Computed values

When Re2CoAl3 in P4/mmm is calculated with DFT (PBEsol), the theoretical energy gap is 0.00 eV.
We ran DFT (LDA) on Ta4AlC2As in P-6m2 and found that its E_f is -0.59 eV per atom.
When Rh2LiSi2 in P4/mbm is calculated with r2SCAN+rVV10, the E_f is -0.77 eV per atom.
When WRuCu2 in Ama2 is calculated with DFT (PBEsol), the V/N is 13.0 A^3/atom.
We ran DFT (r2SCAN) on CdB2PbO6 in R-3 (+2.4% biaxial strain in the (10-10) plane, other dimensions held) and found that its lowest zone-center optical phonon frequency (negative if imaginary) is 108.1 cm-1, its orientationally averaged electronic relative permittivity εr,∞ is 4.238 and its polarization-averaged long-wavelength refractive index is 2.059.
When triclinic InGa2P2As in P1, triclinic is calculated with hybrid DFT (HSE06), the D_calc is 4.731 g/cm3, the mean NN distance is 2.419 Å, the lattice parameter a is 5.677 Å, the unit-cell parameter b is 5.690 Å, the lattice parameter c is 8.959 Å and the average nearest-neighbor distance around Ga (CN = 4) is 2.411 Å.
We ran DFT (r2SCAN) on monoclinic VNbW2C2 in Pm, monoclinic and found that its intrinsic resistivity at 300 K is 14.1 μΩ·cm.
When tetragonal MoCuAl2 in P4/mmm, tetragonal is calculated with OFR2, the total magnetic moment per atom is 0.13 μB/atom.
We ran DFT (r2SCAN) on orthorhombic BaScAgSe3 in Cmcm, orthorhombic and found that its V/N is 25.6 A^3/atom.
We ran r2SCAN+D3(BJ)-ATM on monoclinic Sr3Al2P4 in C2/c, monoclinic and found that its orientationally averaged electronic relative permittivity εr,∞ is 7.273 and its polarization-averaged long-wavelength refractive index is 2.697.
When monoclinic TaPt5 in C2/m, monoclinic ((001) biaxial strain, ε = +3%) is calculated with vdW-DF3-opt2, the density of states within about 0.2 eV of the Fermi energy is 0.678 states/eV per atom, the E_strained − E_unstrained is 27.71 meV per atom and the average in-plane stress (σxx + σyy)/2 (tensile > 0) is 9.268 GPa.
When Sr2PdPt in R3m is calculated with WC, the theoretical energy gap is 0.00 eV.
When rhombohedral GeHfO3 in R3m, rhombohedral is calculated with vdW-DF-C09, the directional harmonic mean hole mass ⟨1/mh*⟩⁻¹ is 1.454 m0.
When LaPtIrP2 in I-4m2 is calculated with DFT (PBEsol), the V/N is 17.4 A^3/atom.
We ran rev-vdW-DF2 on rhombohedral ordered GaTe0.5Se0.5 in R3m, rhombohedral and found that its B0 is 27 GPa.
We ran hybrid DFT (HSE06) on PtPdSi4 in P4/mmm and found that its theoretical energy gap is 0.00 eV.